First-principles data

* orthorhombic ordered CdSe₀.₆Te₀.₄ (space group Imm2), +1.6% biaxial strain in the (010) plane: DFT-HSE06 lowest optical phonon at the zone centre (negative if imaginary) 32.29 cm⁻¹
* Sn5SSe3Te (space group R3m): DFT-PBEsol lowest optical phonon at the zone centre (negative if imaginary) 23.25 cm⁻¹